crystal, symmetry, system, functional, remark, result
bare W(110) facet, -, "reaction F* + BF2* → BF3 (ligand's removal by a reducing agent's fragment; following BF3 → BF2* + F*; the grafted B is bonded to two W of the surface), 1.13 nm² supercell", RPBE//r2SCAN+rVV10, not checked against measurements; a higher saddle may lie on the way, "max(Ej − Ei) over all states i and later states j of the reaction path, including the desorbed state 0.17 eV"
Pd (single atom) / pristine free-standing graphene, -, -, HSE06+rVV10 on r2SCAN+rVV10 geometries, not checked against measurements, through-sheet diffusion barrier from where the atom lands 11.33 eV
gas-phase dissociative ionization e⁻ + Nb(O)Me2 → Nb(O)Me⁺ + CH3 + 2 e⁻, -, -, ωB97M-V//ωB97X-D3(BJ), not checked against measurements, 0 K thermochemical threshold energy 10.24 eV
glassy InGaZnO₄, -, "Ga atom (bonded to 4 O; 3.71 Å from the defect) at an O vacancy holding two H (charge +2; as one H on metal and a hydroxyl; the missing O was bonded to 3 In and 1 Ga; nearest metals In at 2.1 Å, In at 2.2 Å, Ga at 2.3 Å, In at 2.4 Å and Ga at 3.4 Å)", r2SCAN, such values missed their lab check; a learned potential made the glass, ⁷¹Ga quadrupole coupling constant (C_Q) -18.9 MHz; electric-field-gradient (EFG) asymmetry η 0.41
"β-Si₃N₄(0001) with 6.0 OH and 6.0 NH per nm², in which Cl has replaced 6.0 OH per nm²", -, "reaction OH(surface) + HCl(g) → Cl(surface) + H2O(g), 1.50 nm² supercell", HSE06//r2SCAN+rVV10, not checked against measurements; the starting surface has a lower form, average reaction energy from zero to this coverage 0.27 eV; average reaction energy from 4.0 per nm² to this coverage 0.28 eV
the gas-phase ion-pair formation e⁻ + RuF3(NH2) → RuF3⁻ + NH2⁺ + e⁻, -, -, r2SCAN-D4//ωB97X-D3(BJ), not checked against measurements; a ground state's spin is unsure, 0 K thermochemical threshold energy 11.16 eV
an isolated pair of neutral Ar and Zr atoms, -, "lowest electronic state found, relative to the separate atoms", scalar-relativistic PBE0, not checked against measurements, interaction energy at a separation of 2 Å 2.954 eV; interaction energy at a separation of 2.2 Å 1.329 eV; interaction energy at a separation of 2.4 Å 0.549 eV; interaction energy at a separation of 2.6 Å 0.223 eV; interaction energy at a separation of 2.8 Å 0.093 eV; interaction energy at a separation of 3 Å 0.042 eV
monoclinic HfO2, P21/c, "Os on Hf's site, net spin 1 μB at charge -3 and 0 μB at charge -4, in a metastable form at charge -3", DD-r2SCAN, one charge is never the lowest (negative U); such values missed their lab check, vertical emission energy for recombination of a conduction band electron with the defect in charge state -3 0.77 eV; vertical electron photoionization energy of the defect in charge state -4 2.72 eV
the aqueous reaction HF + Si(OH)3(OHfF3) → Si(OH)4 + HfF4, -, "undissociated molecules at 1 mol/L in pure water, no explicit solvent", ωB97M-V/C-PCM//B3LYP-D4, checked against only a few measurements, Gibbs free energy change for the reaction at 25 °C -28.5 kJ/mol
zinc-blende Ge₀.₅Si₀.₅, -, "B dopant on a Ge site, single-mode RTA at T = 300 K, ordered approximant, net defect charge -1 e, 1×10²⁶ defects/m³, e-ph scattering omitted", PBEsol (partly with r2SCAN force constants) + T-matrix and Boltzmann transport, "the same calculation in r2SCAN missed its lab check on dopants that give free carriers; the real, disordered material conducts heat much less well", cut-off frequency below which phonon modes account for 50% of the lattice heat conduction 1.6 THz; phonon mean free path Λ corresponding to a normalized cumulative thermal conductivity of 50% 940 nm
scission of surface-bound CH₂NH₂ into surface-bound CH₂ and NH₂ on Mo(321), -, -, optB88-vdW//rev-vdW-DF2, the same calculation in rev-vdW-DF2 missed its lab check, activation barrier relative to the adsorbed reactant 0.68 eV
phase change Al₂(NiPr₂)₂H₄ (solid) → Al₂(NiPr₂)₂H₄ (gas), -, "C2/c phase, molecular solid, 2 formula units in each primitive cell", rev-vdW-DF2, "this method missed its lab check on differences between like compounds; probably too high, as the crystal has no thermal expansion or disorder; a very soft mode may overstate the entropy and pressure", entropy of sublimation at 298 K and 1 bar 218 J/(mol K)
OH-terminated wurtzite ZnO(0001) (5.6 bridging OH nm⁻²), -, "band of the O-H stretch of OH bonded to three Zn (6 modes per cell), 1.1 nm² surface cell", rev-vdW-DF2, not checked against measurements; the slab has an unscreened polarization field, "infrared intensity I⊥ (per cell, field perpendicular to the surface plane) 5.0 km/mol"
hydroxylated m-ZrO₂(1̄11) (4.5 bridging OH nm⁻²), -, "reaction O-H* + TiCl4 → O-TiCl3* + HCl (first ligand exchange), 1.33 nm² supercell", transition-state theory on HSE06-D3(BJ)//r2SCAN+rVV10, r2SCAN+rVV10 missed its lab check on barriers, log10 of the rate constant in s⁻¹ from the adsorbed state at 100 °C 2.1; log10 of the rate constant in s⁻¹ from the adsorbed state at 200 °C 4.3; log10 of the rate constant in s⁻¹ from the adsorbed state at 300 °C 5.7; log10 of the rate constant in s⁻¹ from the adsorbed state at 400 °C 6.7
gaseous ZnCl2(C2H4), -, name: dichloro(ethylene)zinc, ωB97M-V//ωB97X-D3(BJ), not checked against measurements; DFT may falsely share the charge between the ion's pieces, adiabatic IP (cation fragments into a weakly bound complex) 9.85 eV
gaseous WPhCl5, -, name: pentachloro(phenyl)tungsten, B2GP-PLYP-D3(BJ)//ωB97X-D3(BJ), not checked against measurements, vertical ionisation energy (VIE) 9.14 eV; adiabatic IE 8.73 eV; vertical electron affinity 3.48 eV; EA_ad 3.75 eV; anion VDE 3.84 eV